[harmonic transition-state theory on optB88-vdW//rev-vdW-DF2] SiCl3F* dissociation to SiCl2F* + Cl* over the hexagonal MoSi2(10-11) surface with Si termination (remark: the same calculation in rev-vdW-DF2 missed its lab check on barriers): log10 of the forward rate constant in s⁻¹ (200 °C) = 3.1, log10 of the forward rate constant in s⁻¹ (300 °C) = 4.7, log10 of the forward rate constant in s⁻¹ (400 °C) = 5.8, log10 of the backward rate constant in s⁻¹ (300 °C, per site at unit coverages) = -1.6, log10 of the reaction probability per collision from the gas (300 °C) = -7.3
[harmonic transition-state theory on optB88-vdW//rev-vdW-DF2] SiHBr2_ads → SiHBr_ads + Br_ads on silicon-terminated TaSi2(10-12) (remark: the same calculation in rev-vdW-DF2 missed its lab check on barriers; no saddle was found on the path): log10 of the forward rate constant in s⁻¹ (200 °C) = 11.6, log10 of the forward rate constant in s⁻¹ (300 °C) = 12.0, log10 of the forward rate constant in s⁻¹ (400 °C) = 12.3
[harmonic transition-state theory on optB88-vdW//rev-vdW-DF2] reaction iPr-amd* → CH3CH(CH3)NC(CH3)NC(CH3)CH3* + H* on Co/Si-terminated CoSi(100), iPr-amd: N,N'-diisopropylacetamidinate (remark: the same calculation in rev-vdW-DF2 missed its lab check on barriers): log10 of the forward rate constant in s⁻¹ (200 °C) = 3.4, log10 of the forward rate constant in s⁻¹ (300 °C) = 5.0, log10 of the forward rate constant in s⁻¹ (400 °C) = 6.1, log10 of the backward rate constant in s⁻¹ (300 °C, per site at unit coverages) = 7.6
[harmonic transition-state theory on rev-vdW-DF2] decomposition of chemisorbed or physisorbed CHCHCHC to surface-bound CCHCHC and H on Al/Ir-terminated IrAl(110) (remark: this method missed its lab check on barriers): log10 of the forward rate constant in s⁻¹ (200 °C) = 10.6, log10 of the forward rate constant in s⁻¹ (300 °C) = 11.0, log10 of the forward rate constant in s⁻¹ (400 °C) = 11.3, log10 of the backward rate constant in s⁻¹ (300 °C, per site at unit coverages) = 7.0
[harmonic transition-state theory on optB88-vdW//rev-vdW-DF2] CHNCH* dissociation to HCN* + CH* on CoSi2(111)-Si (remark: the same calculation in rev-vdW-DF2 missed its lab check on barriers): log10 of the forward rate constant in s⁻¹ (200 °C) = 1.8, log10 of the forward rate constant in s⁻¹ (300 °C) = 3.7, log10 of the forward rate constant in s⁻¹ (400 °C) = 5.1, log10 of the backward rate constant in s⁻¹ (300 °C, per site at unit coverages) = 7.3
[harmonic transition-state theory on rev-vdW-DF2] dissociation of adsorbed N2H4 into adsorbed NH2NH and H on Mo(110) with 2.3 preadsorbed Cp ligands per nm², 1.75 nm² cell (remark: this method missed its lab check on clean surfaces' barriers; the barrier may be too high, as the path starts above the reactants' lowest state): log10 of the forward rate constant in s⁻¹ (200 °C) = 8.2, log10 of the forward rate constant in s⁻¹ (300 °C) = 9.0, log10 of the forward rate constant in s⁻¹ (400 °C) = 9.5, log10 of the backward rate constant in s⁻¹ (300 °C, per site at unit coverages) = -4.3
[harmonic transition-state theory on rev-vdW-DF2] the reaction AlH(CH3CH(CH3)O)* → Al(CH3CH(CH3)O)* + H* on Al-terminated γ-TiAl(110) (remark: this method missed its lab check on barriers): log10 of the forward rate constant in s⁻¹ (200 °C) = 8.3, log10 of the forward rate constant in s⁻¹ (300 °C) = 9.1, log10 of the forward rate constant in s⁻¹ (400 °C) = 9.7, log10 of the backward rate constant in s⁻¹ (300 °C, per site at unit coverages) = 8.4
[harmonic transition-state theory on optB88-vdW//rev-vdW-DF2] the reaction SiN(C(CH3)(NCH3))(CH3)* → Me-amd* + Si* on Cu(111), Me-amd: N,N'-dimethylacetamidinate (remark: the same calculation in rev-vdW-DF2 missed its lab check on barriers): log10 of the forward rate constant in s⁻¹ (200 °C) = 6.6, log10 of the forward rate constant in s⁻¹ (300 °C) = 7.6, log10 of the forward rate constant in s⁻¹ (400 °C) = 8.3, log10 of the backward rate constant in s⁻¹ (300 °C, per site at unit coverages) = 11.4